DFT results

HfTaTi4 [C2/m] by SevenNet-l3i5 (machine-learned potential) -> maximum zone-centre vibrational frequency of the computational cell 181.3 cm⁻¹
Na3Sr2CaAsSb2 [Amm2] by HSE06 hybrid DFT -> theoretical density 3.778 g/cc, average nearest-neighbor distance 3.116 Å, lattice constant a 4.719 Å, unit cell dimension b 13.84 Å, unit cell dimension c 8.114 Å, mean separation ⟨d⟩ between strontium and its 11 closest neighbors 3.566 Å
BeCdGe2As4 [I-4] by DFT (PBEsol) -> V/N 22.2 Å3/atom
BaZn2BiP [F222] by MACE-MPA-0 (machine-learned potential) (remark: doubtful) -> maximum zone-centre vibrational frequency of the computational cell 180.7 cm⁻¹, BaZn2Bi2–BaZn2P2 mixing energy (I4/mmm endmembers as reference) 77.88 meV/atom
Y6WO12 [R-3], -1.2% [0001] uniaxial strain by HSE06 hybrid DFT (remark: without LO-TO splitting) -> highest optical phonon frequency at Γ 826 cm⁻¹
CaLaNi [I4mm] by DFT (PBEsol) -> basal-plane ρλ 13.61 10⁻¹⁶ Ω m², c-axis resistivity scaling figure of merit (ρ_0λ) 18.51 10⁻¹⁶ Ω m², Poisson's ratio (Hill) 0.311, isotropic aggregate V_P 3.346 km s⁻¹, aggregate shear-wave velocity V_S 1.752 km s⁻¹, Debye temperature from elastic constants 196.0 K
LiSn2Cl5 [P1] by SevenNet-0 (machine-learned potential) -> lowest optical phonon frequency at Γ (imaginary shown as negative) 41.47 cm⁻¹
RbK2LaCl6 [R3], +4.5% [0001] uniaxial strain by DFT (PBEsol) -> V/N 35.8 Å3/atom
CaB2SiS6 [P1] by DFT (PBEsol) (remark: doubtful) -> harmonic mean of the directional hole effective masses 1.185 m_e
Mo2SSe2Te [P3m1], in the Hf2SSe2Te lattice by SCAN+rVV10 -> average DOS within approximately ±0.2 eV of the Fermi level 0.660 states/eV per atom, spin polarisation of the electronic states near the Fermi level 98.53 %, maximum local spin moment 2.084 μ_B
TiGeO4 [Pmn21] by r2SCAN meta-GGA -> lowest optical phonon frequency at Γ (imaginary shown as negative) 108.2 cm⁻¹
Ta2VMoGa2 [P-4m2], in the Hf2VMoGa2 lattice by r2SCAN meta-GGA -> average DOS within approximately ±0.2 eV of the Fermi level 0.379 states/eV per atom